gas-phase reaction SiCl3OCH3 → SiCl3O + CH3
functional: a collision-limit estimate on ωB97M(2)//PBE0-D3(BJ) with Lindemann falloff
remark: not checked against measurements
log10 of the upper-bound rate coefficient in s⁻¹ (300 °C, 100 Pa N₂ buffer gas): -19.4

the aqueous cleavage of the Si-Sn bond of SiF3-SnH3 (a cluster model of SiGeSn) by F⁻, 3 further explicit waters, etchant at 1 mol/L, associative path
functional: ωB97M-V/SMD//B3LYP-D4
remark: this method missed its lab check; the change with temperature is unreliable; rough, as its top isn't a saddle
effective activation Gibbs energy at 80 °C (maximum rise above the lowest preceding minimum, reactants included): 37.9 kJ/mol
log10(k_Eyring/s⁻¹) per bond at 80 °C with 1 mol/L etchant: 7.3

Mo–O bond cleavage in MoO₂(OH)-OMoO₂OH (a cluster model of MoO₃) by H₂PO₄⁻ in aqueous solution, explicit solvation by 3 further H2O, 1 mol dm⁻³ etchant, mechanism in which the metal first coordinates the new ligand
functional: ωB97M-V/SMD//B3LYP-D4
remark: this method missed its lab check; the vibrations don't confirm a saddle; the metal has fewer neighbors than in many solids, so may react far more easily than its film; the metal may hold too few waters; ωB97M-V's barriers on metals are below measured ones; forms with a further bridge, which can be much lower, were left out
gas-phase ΔE_el part of the activation Gibbs energy at 25 °C: 61.5 kJ/mol
continuum solvation contribution to the Gibbs energy of activation at 25 °C: -15.4 kJ/mol
zero-point vibrational energy (ZPVE) contribution to the Gibbs energy of activation at 25 °C: -11.4 kJ/mol
ΔH_therm contribution to ΔG‡(25 °C): -0.6 kJ/mol
−TΔS contribution to ΔG‡ at 25 °C: 0.8 kJ/mol

Ti(CH₂)(CH₃) adsorbed on the Al-terminated Al₃Ti(110) surface
functional: RPBE//rev-vdW-DF2
remark: the same calculation in rev-vdW-DF2 missed its lab check
formation energy referenced to solid Ti and gas-phase CH₄ and H₂: 1.63 eV

aqueous cleavage of the Al-N bond of Al(OH)2(H2O)-NHAl(OH)2(H2O) (a cluster model of AlN) by NH2OH (by its O), explicit solvation by 3 further H2O, 1 mol dm⁻³ etchant, mechanism in which the metal first coordinates the new ligand
functional: ωB97M-V/SMD//B3LYP-D4
remark: this method missed its lab check; includes the metal's uptake of water; the metal may hold too few waters; forms with a further bridge, which can be much lower, were left out
ΔG of the reactant complex vs. separated reactants (25 °C): -16.2 kJ/mol
ΔG‡(TS1) vs. separated reactants (Al–O formation + H transfer, 25 °C): 26.3 kJ/mol
G_rel of the intermediate after coordination of a new non-water ligand to the metal and before bond cleavage (25 °C, reference: separated reactants): -9.9 kJ/mol
ΔG of TS2 vs. separated reactants (Al–N cleavage, 25 °C): 39.4 kJ/mol
ΔG_PC relative to isolated reactants (T = 25 °C): -51.8 kJ/mol

splitting of chemisorbed SiFCH₃ into adsorbed SiCH₃ and a fluorine adatom on Si-terminated C54-type TiSi₂(111)
functional: harmonic transition-state theory on rev-vdW-DF2
remark: this method missed its lab check on barriers
log10 k_f(200 °C) in s⁻¹: 4.8
log10 k_f(300 °C) in s⁻¹: 6.2
log10 k_f(400 °C) in s⁻¹: 7.2
log10(k_rev/s⁻¹) at 300 °C, per site at unit coverages: 8.3

bare Ru(0001), reaction Ta(NMe2)5 → C10H29N5Ta* + H* (by C-H scission; Ta(NMe2)5 = pentakis(dimethylamido)tantalum) at a full inhibitor layer of aniline (bound by aniline → C6H6N* + ½ H2; 1.9 per nm²), 1.57 nm² cell, gas at 10 Pa
functional: transition-state theory on r²SCAN+rVV10
remark: not checked against measurements; with estimated vibrations
Arrhenius activation energy E_a with the adsorbed state as initial state, T = 250 °C: 0.52 eV
log10 A (s⁻¹), reaction from the adsorbed state, 250 °C: 9.6
log10[k(250 °C)/s⁻¹] for the adsorbed precursor state reacting: 4.6
lg of the reactive collision probability at the surface at 250 °C: -5.1

bare NiAl(110), C atom (in C2H5; bonded to 3 H and C) of reacted GaEt3 (split into C4H10Ga (on Al and Ni) and C2H5 (on Al and Ni)), coverage 1.08 per nm²
functional: r²SCAN on r²SCAN+rVV10 geometries
remark: other products may be lower
Bader effective charge of carbon in the ground state: 0.00 e
QTAIM charge of C in the presence of the core hole, including the hole's charge: -1.10 e
core-hole-induced increase in the adsorbate's Bader electron count (overestimates CT): 0.51

amorphous InGaZnO4, O atom (of a hydroxyl; neighbours Zn at 1.96 Å (which has 5 O), Zn at 2.10 Å (4 O), In at 2.25 Å (5 O); H at 0.978 Å; 0.98 Å from the defect) at interstitial H (charge -1; as a hydroxyl; nearest metals Zn at 2.4 Å, In at 2.6 Å, In at 2.6 Å, Zn at 2.8 Å and In at 3.2 Å)
functional: HSE06 ΔSCF on r²SCAN geometries
remark: a learned potential made the glass; it may ionize in a larger cell; metals trap two of the electrons, and in HSE06 such forms are almost never as stable as charge +1; includes a lasting rearrangement of the glass; without the cell's charged background, about 0.2 eV higher per unit of positive charge
XPS chemical shift ΔE_b of the O 1s level relative to its mean in the defect-free film: 1.29 eV

the Zr vacancy on Si/Zr-terminated CuAl2-type Zr2Si(101), ideal cut, lowest-energy termination
functional: RPBE
remark: not checked against measurements; its lowest form is Si vacancy plus Zr vacancy plus Si adatom; uses lower magnetic states in which it wasn't relaxed; this ideal face wouldn't be stable in equilibrium
effective formation energy with chemical potentials set by the stoichiometric bulk crystal at 300 °C: 0.50 eV

surface reaction C₂H₅_ads → CH₃_ads + CH₂_ads over Cu(111)
functional: harmonic transition-state theory on RPBE//rev-vdW-DF2
log10 k_f(200 °C) in s⁻¹: -4.2
log10 k_f(300 °C) in s⁻¹: -1.2
log10 k_f(400 °C) in s⁻¹: 0.9
log10(k_rev/s⁻¹) at 300 °C, per site at unit coverages: 8.3

WSi₂ in I4/mmm, tetragonal, C11b-type structure, isotropic in-plane tensile strain in (001), perpendicular lattice spacing optimized
functional: r2SCAN
initial slope of the equibiaxial stress–strain curve: 540 GPa

BH₂F adsorbate on Mo(110)
functional: RPBE//rev-vdW-DF2
remark: the same calculation in rev-vdW-DF2 missed its lab check on binding energies
harmonic ΔG_ads at 200 °C, 10 Pa: -0.25 eV
harmonic ΔG_ads at 300 °C, 10 Pa: 0.00 eV
harmonic ΔG_ads at 400 °C, 10 Pa: 0.25 eV

amorphous In-Ga-Zn oxide (In:Ga:Zn = 1:1:4), Zn atom (bonded to 5 O; 3.95 Å from the defect) at an O vacancy holding two H (charge 0; as two H on metals; the missing O was bonded to 1 Ga and 2 Zn; nearest metals Zn at 1.8 Å, Zn at 1.9 Å, Ga at 2.4 Å, Zn at 3.3 Å and Ga at 3.3 Å)
functional: HSE06 on r²SCAN geometries
remark: such values missed their lab check; a learned potential made the glass
⁶⁷Zn NQCC (C_Q): 17.2 MHz

Si₃₂P₄O₇₄ model of phosphosilicate glass with one phosphorus atom per eight silicon atoms, reaction P=O + H2O → P(OH)-OH of one molecule with one P=O bond, at one 1.45 Å bond picked for a low transition state and for a low product, with the attacked P bonded to 4 O, and the double bond's O to 1 P
functional: rev-vdW-DF2 on r²SCAN+rVV10 geometries
remark: barely checked against measurements; the glass is a bond-switching model; probably about 0.2 eV too low, to judge by coupled cluster on molecules
transition state energy E_TS (referenced to the free gas and pristine glass): 0.81 eV
transition-state energy above the molecule's lowest state beside the bond: 1.04 eV

amorphous In-Ga-Zn-O (In:Ga:Zn = 5:1:3), In atom (bonded to 5 O; to 6 O without the defect; 2.56 Å from the defect) at an O vacancy holding two H (charge +2; as one H on metal and a hydroxyl; the missing O was bonded to 3 In and 1 Zn; nearest metals In at 2.0 Å, In at 2.5 Å, In at 2.6 Å, Zn at 2.6 Å and In at 3.6 Å)
functional: r2SCAN
remark: not checked against measurements; a learned potential made the glass; without the cell's charged background, about 0.2 eV higher per unit of positive charge; with the core hole its sign may differ
initial-state In 1s core-level shift (CLS) from the mean In binding energy in the defect-free film: 0.33 eV
defect-induced initial-state shift in the In 1s binding energy of the same atom: 0.30 eV

gaseous In(SiH3)Cl2
functional: ωB97X-D3(BJ)
electric dipole magnitude: 3.86 D

amorphous In-Ga-Zn-O (In:Ga:Zn = 1:3:2), O atom (bonded to 2 In and 1 Ga at 1.84 to 2.11 Å), quenched, defect-free, sample ID 2
functional: r²SCAN with semicore states
remark: such values missed their lab check; a learned potential made the glass
electric quadrupole coupling constant C_Q of the O-17 nucleus: 5.26 MHz

gaseous BeF2, name: beryllium difluoride
functional: binary-encounter-Bethe (BEB) theory on Hartree-Fock orbitals with an ωB97M-V threshold
remark: not checked against measurements; its ionization threshold is unsure
σ_ion (total, electron impact, 500 eV): 2.14 Å²
σ_ion (total, electron impact, 1000 eV): 1.37 Å²

CCHCC(a) → CCHC(a) + C(a) on the rhodium (211) surface
functional: RPBE//rev-vdW-DF2
forward activation barrier from the adsorbed reactant: 0.88 eV

diamond (C), Cu substitutional (Cu_C), charge -2, spin 1/2, about Cs symmetry, nucleus: C with 4 C at 1.49 to 1.56 Å, 2.6 Å from the atom with the most spin, mean of 3 alike
functional: DD-PBE0 on HSE06 geometries
isotropic ¹³C hyperfine coupling constant: -13.3 MHz
dipolar part of the ¹³C hyperfine interaction, (A∥ − A_iso)/2: 0.67 MHz
N↑ − N↓ in the atom's Voronoi cell: -0.001 electrons

MoO₂Br₂ + NH₃ → MoO(NH₂)(OH)Br₂ (addition, gas phase)
functional: ωB97M-V//ωB97X-D3(BJ)
remark: not checked against measurements
ΔH‡(298 K) relative to separated reactants on the singlet surface: 98.8 kJ/mol

gaseous PtO⁻, doublet, anion of: platinum monoxide
functional: r²SCAN-D4//ωB97X-D3(BJ)
relative electronic energy of the quartet state (doublet = 0): 0.25 eV

dissociation C₂H₈O₇P₂ ⇌ C₂H₇O₇P₂⁻ + H⁺ in water, ligand, in any protonation state: 1-hydroxyethane-1,1-diphosphonate
functional: r²SCAN-D4/SMD//B3LYP-D4 with no outer waters and a literature proton hydration energy
remark: the same calculation in ωB97M-V/SMD missed its lab check; the method's mean absolute error on like measurements is 3.4 log units
pKa value at 25 °C: -2.6